Calculations on W2CoB2 (011) (Immm) (NSP calculation) with r²SCAN yield a surface energy of 3.98 J/m2.

Calculations on half-Heusler TaRuSb (100) with r²SCAN yield a surface energy of 2.29 J/m2.

Calculations on Ba2CuS2Br2 (001) (I4/mmm) with r2SCAN+rVV10 yield a surface energy of 0.29 J/m2.

Calculations on AgGa(SeO4)2 (112) (C2/m) with r²SCAN yield a surface energy of 0.36 J/m2.

Calculations on a (110) slab of MnO(SeO4) (C2/c) with r²SCAN yield a surface energy of 0.47 J/m2.

Calculations on Fe14CoAl (201) (Cmmm) with r²SCAN yield a surface energy of 2.58 J/m2.

With r²SCAN, we obtain for Ba3LaTl4 (111) (P4/mmm) a surface energy of 0.55 J/m2.

With r2SCAN+rVV10, we obtain for CuHg2AlTe4 (102) (I-4) a surface energy of 0.40 J/m2.

With r²SCAN, we obtain for Li6Sr5 (010) (Cmmm) a surface energy of 0.38 J/m2.

Calculations on the (001) surface of SrSc2S4 (Pnma) with r²SCAN yield a surface energy of 0.77 J/m2.

Calculations on Zr5N2 (21-1) (C2/c) with r²SCAN yield a surface energy of 2.05 J/m2.

Calculations on Ca2Y2O5 (201) (Cmce) with r²SCAN yield a surface energy of 1.31 J/m2.

Calculations on Ti2NbBi (101) (P4_2/mmc) with r²SCAN yield a surface energy of 1.50 J/m2.

Calculations on CaNbO3 (011) (Pnma) with PBEsol yield a surface energy of 1.42 J/m2.

Calculations on SrMg2Ga2N4 (130) (P4/m) with r²SCAN yield a surface energy of 1.29 J/m2.

With r²SCAN, we obtain for Ca3Ga2N4 (110) (C2/c) a surface energy of 1.22 J/m2.

Calculations on Nb4NiSi (332) (P4/mcc) (NSP calculation) with r²SCAN yield a surface energy of 2.58 J/m2.

Calculations on orthorhombic perovskite lanthanum gallate (120) with r²SCAN yield a surface energy of 1.30 J/m2.

With r²SCAN, we obtain for Cu6CdFe2Sn3S12 (105) (I-4) (remark: may be polar) a surface energy of 0.50 J/m2.

With r²SCAN, we obtain for AgCuZnSiTe4 (102) (I-4) a surface energy of 0.33 J/m2.

Calculations on Sr4FeO6 (12-32) (R-3c) with r²SCAN yield a surface energy of 0.84 J/m2.

Calculations on ordered MgTe0.5Se0.5 (101) (P-4m2) with r²SCAN yield a surface energy of 0.52 J/m2.

Calculations on the (001) surface of CaHf2Ir3 (P4/mmm) with r²SCAN yield a surface energy of 1.14 J/m2.

Calculations on the (1-21) surface of Na13Cd2 (P-1) with r2SCAN+rVV10 yield a surface energy of 0.29 J/m2.